{"formula": "La3In3Ga", "sg": "P-1, #2", "case": "neutral In on the Ga site, 28 atoms/cell", "xc": "hybrid DFT (HSE06)", "density of electronic states g(E) within roughly 0.4 eV on either side of the Fermi level [states/eV per atom]": 0.657}
{"formula": "Sc4S4Se", "sg": "P-1, #2", "xc": "DFT (PBEsol)", "density of electronic states g(E) within roughly 0.4 eV on either side of the Fermi level [states/eV per atom]": 0.404}
{"formula": "ScFeAl5", "sg": "P4/mmm", "case": "Ni substituting for Fe, 1 in 4", "xc": "OFR2", "density of electronic states g(E) within roughly 0.4 eV on either side of the Fermi level [states/eV per atom]": 0.387}
{"formula": "Nb2Ti3C5", "sg": "R-3m, #166", "xc": "HSE12s", "density of electronic states g(E) within roughly 0.4 eV on either side of the Fermi level [states/eV per atom]": 0.231}